r²SCAN molecular dynamics gives one impact of a neutral 25 eV Cl atom on bare Cu(111) slab (normal incidence, impact parameters 0.71 and 1.90 Å to two top-layer Cu atoms, slab at 0 K, depth measured from the topmost host atom, positive inward) (remark: one trajectory, not a mean) a kinetic energy of the slab (at 37 fs) of 14.02 eV, a kinetic energy of the slab (at 48.5 fs) of 14.96 eV, a kinetic energy of the slab (at 70.6 fs) of 10.13 eV, a kinetic energy of the slab (at 94.6 fs) of 8.03 eV, a kinetic energy of the slab (at 107.4 fs) of 6.95 eV and a kinetic energy of the slab (at 134.7 fs) of 5.59 eV. r²SCAN-D4//PBE0-D3(BJ) gives the gas-phase reaction Ir(MeCp)(chd) + HF → IrF(chd) + MeCpH (chd: 1,3-cyclohexadiene) (remark: not checked against measurements; the saddle lies below the separated products; the barrier from the reactants' complex may be much higher) an activation enthalpy at 298 K (one step, from separated reactants) of 97.4 kJ/mol. LDA predicts that 8-layer 3R-WSe2 (AbA BcB CaC AbA BcB CaC AbA BcB) (atomic planes listed from the bottom, A/B/C for anions and a/b/c for cations) (remark: not checked against measurements) has a valence band maximum relative to the vacuum above of -5.163 eV and a conduction band minimum relative to the vacuum above of -4.437 eV. scalar-relativistic PBE0 predicts that the isolated neutral C–Ta diatomic system (lowest potential curve found, separated-atom asymptote set to zero) (remark: not checked against measurements; lacks spin-orbit coupling, which matters here) has an interaction energy (1.4 Å apart) of -1.510 eV and an interaction energy (1.5 Å apart) of -3.785 eV. r²SCAN with HSE06 band edges gives tantalum substituting for yttrium in rhombohedral FOY (optimal growth conditions for doping, Ta at 0 eV and Y at -3.03 eV on a chemical-potential scale where the pure elements are 0) (remark: not checked against measurements) a formation energy with Fermi level at valence band top (charge +2) of -6.64 eV, a formation energy with Fermi level at valence band top (charge +1) of -2.09 eV, a formation energy with Fermi level at valence band top (charge 0) of 2.87 eV, a formation energy with Fermi level at valence band top (charge -1) of 8.94 eV, a formation energy with Fermi level at valence band top (charge -2) of 14.96 eV and a formation energy with Fermi level at valence band top (charge -3) of 21.17 eV. HSE06 on r²SCAN geometries gives 4H-SiC (P63mc) with Ga on 2.08% of the Si sites (1.0×10²¹ cm⁻³) (periodic array of neutral dopants, site beside 4 C (hexagonal), at the undoped r2SCAN lattice, site symmetry 3m, no spin-orbit coupling) (remark: not checked against measurements; another form is close in energy, and other methods may prefer it) a band velocity relative to the undoped band's (corrected for the array's band folding, at the Fermi surface) of 0.95, a spectral weight kept by the unfolded band (at the Fermi surface) of 83 %, a share of the band on Ga (at the Fermi surface) of 4.0 % and a share of the band on the replaced atom before doping (at the Fermi surface) of 0.5 %. ωB97M-V/SMD//B3LYP-D4 gives the first transition state in the aqueous oxidation of the Si-Sb bond of SiH2(OH)-SbH2 (a cluster model of antimony-doped silicon) by peracetic acid (3 further explicit waters, etchant at 1 mol/L, multistep oxidation; at this point: Sb-O forms and O-O breaks) a Si-Sb Wiberg bond order (bond to the leaving group) of 0.95, an intrinsic atomic orbital charge on the central Si of 0.86 e and an intrinsic atomic orbital charge on the leaving Sb of 0.32 e. harmonic transition-state theory on rev-vdW-DF2 predicts that loss of one Cl atom from adsorbed Al(CH3)2Cl2 to the surface, forming Al(CH3)2Cl* and Cl*, on Al-terminated Al3Ta(110) (remark: this method missed its lab check on barriers; an earlier saddle may be higher) has a log10 of the forward rate constant in s⁻¹ (200 °C) of 6.8, a log10 of the forward rate constant in s⁻¹ (300 °C) of 7.9, a log10 of the forward rate constant in s⁻¹ (400 °C) of 8.7 and a log10 of the backward rate constant in s⁻¹ (300 °C, per site at unit coverages) of 6.7. PBEsol ΔSCF on HSE06 geometries gives the mean line of the regular N atoms inside the amorphous Si4O5N2 in a stack of Si4O5N2 layer on the (001) surface of silicon (remark: one small model of the interface) a core-level N 1s binding energy (from the valence band maximum of Si, calibrated to one measured line) of 398.19 eV. HSE06 predicts that wurtzite GaN co-doped with Mg (33.3% of cation sites) and Ta (16.7% of cation sites) (stress-free, Ga24Mg16Ta8N48 SQS supercell, one configuration, monodomain) (remark: not checked against measurements) has a piezoelectric constant e33 of 1.64 C/m², a piezoelectric constant e31 of -0.39 C/m², a piezoelectric constant e15 of -0.18 C/m² and a piezoelectric constant e31,f of a clamped film of -1.18 C/m². r²SCAN gives an O atom (bonded to 3 In and 1 Zn; 2.61 Å from the defect) at an O vacancy (charge +2; the missing O was bonded to 3 In and 1 Ga; nearest metals In at 2.3 Å, In at 2.3 Å, Ga at 2.5 Å, In at 2.6 Å and In at 3.4 Å) in amorphous In-Ga-Zn oxide (In:Ga:Zn = 5:1:3) (remark: such values missed their lab check; a learned potential made the glass) a quadrupole coupling C_Q of ¹⁷O of 3.36 MHz and a field-gradient asymmetry η of 0.69. PBEsol on HSE06 geometries predicts that the model's 2 In atoms bonded to three O and two P in the InP in a stack of In-terminated InP(001)/HfO2 heterostructure (remark: atoms' shifts narrowly missed their lab check; one small model of the interface) has a mean initial-state In 3d binding-energy shift (relative to the mean line inside the InP) of -0.32 eV, a lowest initial-state In 3d binding-energy shift (relative to the mean line inside the InP) of -0.43 eV and a highest initial-state In 3d binding-energy shift (relative to the mean line inside the InP) of -0.21 eV. r²SCAN+rVV10 predicts that an S atom (bonded to 3 O and C) of intact adsorbed MeSO3H on Ru(0001)-p(2×2)-O (θ = 1/4, hcp sites) (adsorbed at a surface density of 0.99 × 10¹⁴ per cm²) (remark: at best metastable, as a reacted form is lower) has a shortest bond length S-O of 1.42 Å, a longest bond length S-O of 1.55 Å, a bond length S-C of 1.76 Å and a height above the adsorbate-free surface's top heavy atom of 2.3 Å. B3LYP-D4/C-PCM with 12 explicit outer waters gives the uncharged aqueous species [Ba(HPO4)(H2O)7] (square antiprismatic, singlet, ligand bound by 1 phosphoryl O, protonated at phosphoryl O; ligand, in any protonation state: phosphate) a mean bond length from Ba to the ligand's phosphoryl O of 2.789 Å, a mean bond length from Ba to water of 2.870 Å, a number of hydrogen bonds donated to the outer waters of 10 and a number of hydrogen bonds accepted from the outer waters of 9. transition-state theory on rev-vdW-DF2//r²SCAN+rVV10 gives the reaction N-H* + Hf(NMe2)4 → N-Hf(NMe2)3* + HNMe2 (Hf(NMe2)4 = tetrakis(dimethylamido)hafnium) on amorphous Si3N4 with 4.3 F and 4.3 NH per nm² (1.16 nm² cell, gas at 10 Pa) (remark: not checked against measurements; its edge-sharing tetrahedra may be unusually reactive; one patch of a glass that a learned potential made; the slab has a lower form; with estimated vibrations) a Arrhenius activation energy of desorption of the gaseous product (250 °C) of 0.74 eV and a log10 of the rate constant of desorption of the gaseous product in s⁻¹ (250 °C) of 10.4. r²SCAN predicts that silicon dangling bond backed by one germanium, one oxygen and one silicon atom near the interface of HfO2/SiO2 on Si0.75Ge0.25(001) strained to the silicon lattice (0.6 Å into the Si0.75Ge0.25 from interface 1, the upper (001) face of Si0.75Ge0.25 against SiO2, total charge 0, reaction: Si• + HCl → Si-Cl + H) (remark: one path at one site in one model; the released atom ends up bonded, not free; an end point may not be fully relaxed; not checked against measurements) has a reaction energy from separated reactants to separated products of 0.65 eV. LAK + Landauer transport predicts that P at the symmetric Σ11 (113)[1-10] tilt GB in face-centered cubic Ir (substitutional at Ir site, 1.17 solute atoms/nm²) (remark: the same calculation in r2SCAN missed its lab check on pure metals' clean boundaries; may not be converged) has a specific resistance added to the clean boundary's of 0.078 fΩ m², a specific resistance of 0.376 fΩ m², a mean electron reflection probability of 43.0 % and a Landauer conductance per area of 1.142 ×10¹⁵ S/m². PBEsol + non-self-consistent spin-orbit coupling on rescaled r²SCAN geometries gives a free-standing 1.8 nm thick (111) film of AlRh [Pm-3m, no. 221] (thickness 21 atomic layers, two Al-terminated surfaces, T = 300 K, I ∥ [10-1]) (remark: not checked against measurements) a ballistic conductance per width (Fermi level shifted by -0.2 eV) of 9.94 G₀/nm, a ballistic conductance per width (Fermi level shifted by -0.1 eV) of 10.2 G₀/nm, a ballistic conductance per width (Fermi level shifted by +0.1 eV) of 10.2 G₀/nm and a ballistic conductance per width (Fermi level shifted by +0.2 eV) of 9.05 G₀/nm. r²SCAN predicts that a Zn atom (bonded to 4 O; 3.55 Å from the defect) at an O vacancy (charge +2; the missing O was bonded to 3 In; nearest metals In at 2.1 Å, In at 2.2 Å, In at 2.6 Å, In at 2.7 Å and Zn at 3.6 Å) in non-crystalline In–Ga–Zn oxide with [In]:[Ga]:[Zn] = 3:1:2 (remark: such values missed their lab check; a learned potential made the glass) has a quadrupole coupling C_Q of ⁶⁷Zn of 24.4 MHz and a field-gradient asymmetry η of 0.60. r²SCAN-D4//ωB97X-D3(BJ) gives the gas-phase ion-pair formation e⁻ + Si(NEt2)(OMe)3 → Si(NEt2)(OMe)2⁺ + OCH3⁻ + e⁻ (remark: not checked against measurements) a thermochemical threshold energy at 0 K of 9.13 eV. PBEsol predicts that rutile-type TiO2 with 1 substitutional Al on the Ti sublattice and 1 interstitial H per 8-formula-unit cell (most stable configuration found, fully relaxed cell, P1 symmetry, parent rutile axes a ≤ b, monodomain response at 0 K and fixed strain) (remark: the same calculation in r2SCAN+rVV10 missed its lab check; undoped rutile TiO2 comes out much too soft) has a lowest principal static permittivity of 80.1, a middle principal static permittivity of 95.1 and a highest principal static permittivity of 185. rev-vdW-DF2//r²SCAN+rVV10 predicts that the etch step *Al + *OH + HF(g) + NH3(g) → *Al-F + H2O(g) + NH3(g) (HF turning OH into H2O, with NH3 as the proton's relay) on a-Al2O3, surface OH number density = 7.2 per nm² (surface unit cell of 1.11 nm²) (remark: not checked against measurements; one patch of a glass that a learned potential made; the surface is metastable, as it has a lower form) has a co-adsorption energy of both molecules before reaction (negative if bound) of -1.60 eV, a reaction energy (from the separated reactants to the separated products) of -0.63 eV, a reaction energy (from the separated reactants to the adsorbed products, before desorption) of -1.67 eV and a desorption energy of both gaseous products of 1.04 eV. optB88-vdW//rev-vdW-DF2 predicts that the reaction Al(iPr-amd)(CH3)2* → Al(CH3)2* + iPr-amd* on Al-terminated θ-CuAl2(001) (iPr-amd: N,N'-diisopropylacetamidinate) (remark: the same calculation in rev-vdW-DF2 missed its lab check) has an activation barrier from the adsorbed reactant of 0.23 eV and an energy of the transition state relative to the gas-phase reactant of -0.93 eV. LAK on r²SCAN geometries predicts that an In atom (bonded to 6 O at 2.10 to 2.26 Å) in amorphous In-Ga-Zn oxide (In:Ga:Zn = 4:1:1) (defect-free, quenched sample 2) (remark: such values missed their lab check, which had only other elements; a learned potential made the glass) has a quadrupole coupling C_Q of ¹¹⁵In of 137 MHz. PBE0-D3(BJ) on r²SCAN+rVV10 geometries predicts that one H2O molecule in amorphous SiO2 containing one OH for every six silicon atoms (simulated as Si36O75H6) (most stable site in a single supercell, center 2.35 Å from the nearest unperturbed host atom, shortest guest–host distance d(O–H) = 1.59 Å) (remark: not checked against measurements; the glass is a bond-switching model) has a solution energy (from the free gas, negative if bound) of -0.72 eV. r²SCAN gives β-Ga2O3:H (C2/m) with [H] = 1.6×10²¹ cm⁻³ (2.78% of the O sites) (charge-neutral periodic doping, site bonded to 3 gallium atoms (1 tetrahedral), cell fixed to the undoped r2SCAN lattice, dopant site symmetry m, no spin-orbit interaction) (remark: not checked against measurements) a calculated band gap of the undoped host of 2.964 eV. r²SCAN+rVV10 gives Sb(OEt)3 adsorbed on α-cristobalite SiO2(101) with 4.9 single silanols per nm² (coverage 0.61 × 10¹⁴ cm⁻², molecular state) (remark: this method missed its lab check) an adsorption energy (negative if bound) of -1.30 eV. rev-vdW-DF2//r²SCAN+rVV10 gives HCl adsorbed on GaN(10-10), with one F on each top Ga and one H on each top N (coverage 1.01 per nm², reacted: split into Cl (on Ga) and HF (with F from the surface, unbound), 1 Cl-H bond opened) (remark: not checked against measurements; other products may be lower) a reactive adsorption energy from the gas (negative if exothermic) of -0.77 eV. r²SCAN-D4//ωB97X-D3(BJ) gives the gas-phase ion-pair formation e⁻ + TeH(vinyl) → TeH⁻ + C2H3⁺ + e⁻ (remark: not checked against measurements) a thermochemical threshold energy at 0 K of 9.18 eV. PBE0-D3(BJ) gives the gas-phase reaction GeH3(hmds) → GeH3 + hmds (hmds: bis(trimethylsilyl)amido) (remark: not checked against measurements) a bond dissociation enthalpy at 298 K of 357.4 kJ/mol and a reaction entropy at 298 K and 1 bar of 190 J/(mol K). optB88-vdW//rev-vdW-DF2 predicts that SiIOCH(CH2N(CH3)2)(CH3) adsorbed on Si-terminated NiSi2(111) (remark: the same calculation in rev-vdW-DF2 missed its lab check) has a formation energy (against CH4(g), NH3(g), H2O(g), SiH4(g), HI(g) and H2(g)) of 1.70 eV. LAK on r²SCAN geometries predicts that InP (F-43m) with Sn on 3.12% of the In sites (6.1×10²⁰ cm⁻³) (periodic array of neutral dopants, at the undoped r2SCAN+rVV10 lattice, no spin-orbit coupling) (remark: not checked against measurements; its carriers are neither clearly free nor bound) has a magnetic moment per dopant of 0.59 μB, a magnetic moment on Sn of 0.10 μB and a magnetic moment on Sn's neighbors of 0.18 μB.